Computed values

We ran r²SCAN on an O atom (neighbours Ga at 1.80 Å (which has 3 O), Zn at 1.98 Å (4 O), In at 2.20 Å (4 O); 2.89 Å from the defect) at an O vacancy holding one H (charge 0; as H on metal; the missing O was bonded to 1 In, 2 Ga and 1 Zn; nearest metals Ga at 1.8 Å, In at 2.5 Å, Ga at 2.6 Å, Zn at 2.6 Å and Zn at 3.3 Å) in InGaZnO₄ (amorphous, low density, 5.53 g/cm³) (remark: a learned potential made the glass; it may ionize in a larger cell; this form is never the stable one in HSE06) and found that its s-projected atomic spin population (PAW sphere) is 0.005 electrons and its on-site p spin magnetisation within the PAW radius is 0.050 electrons.

When a Ga atom (neighbours O at 1.81, 1.81, 1.85 and 1.91 Å; nearest metal Ga at 2.96 Å; 4.61 Å from the defect) at an O vacancy (charge +1; the missing O was bonded to 1 Ga and 2 Zn; nearest metals Ga at 1.6 Å, Zn at 1.6 Å, Zn at 2.5 Å, Ga at 3.3 Å and Ga at 3.3 Å) in amorphous GaZnO_x (Ga/Zn = 1/1) is calculated with HSE06 on r2SCAN geometries (remark: a learned potential made the glass; this form is never the stable one in HSE06), the s-projected atomic spin population (PAW sphere) is 0.003 electrons, the on-site p spin magnetisation within the PAW radius is 0.005 electrons and the on-site d spin population (PAW sphere) is 0.002 electrons.